Calculations on cleavage through a sheet of interstitial H in the (100) plane of cubic molybdenum (space group Im-3m) (hydrogen sheet concentration 2.52/nm², equivalent to 1 in every 4 primitive planar cells, neutral supercell, split at an interlayer distance of 1.58 Å) with r2SCAN (remark: r2SCAN probably overstates the clean faces' magnetism) yield a change in relaxed work of separation per H atom (bulk-to-surface segregation energy, negative if embrittling) of -1.42 eV and a relative change in relaxed work of separation with respect to the pure crystal of -8.4 %.
Calculations on cleavage through a sheet of interstitial H in the (100) plane of Cu (space group Fm-3m) (3.92 H per nm² or 1 per 4 primitive cells of the plane, neutral cell, cut between atomic planes 1.79 Å apart) with RPBE on rescaled r2SCAN geometries yield a change in relaxed work of separation per H atom (bulk-to-surface segregation energy, negative if embrittling) of -0.55 eV and a relative change in relaxed work of separation with respect to the pure crystal of -13.1 %.